DFT results

pristine titanium (0001) substrate, surface Ti atom (bonded to 2 H and 9 Ti, and to 2 C and Si of the adsorbate; 0.5 Å above the adsorbate-free surface's top heavy atom) beside reacted SiMe3Cl (split into C3H7Si (on Ti), 2 × H (on Ti) and Cl (on Ti)), surface coverage 0.84 nm⁻² by r2SCAN+rVV10 (remark: other products may be lower) → minimum bond distance r_min(Ti–H) 1.96 angstrom, d_max(Ti–H) 1.97 angstrom, minimum bond distance r_min(Ti–Ti) 2.78 angstrom, longest Ti–Ti bond 3.15 angstrom, minimum substrate–adsorbate bond length d(Ti–C) 2.29 angstrom, longest Ti–C(ads) bond length 2.31 angstrom